Calculated properties

CuMgHg2GaTe5 (C2221) / r2SCAN+rVV10 / K0 47 GPa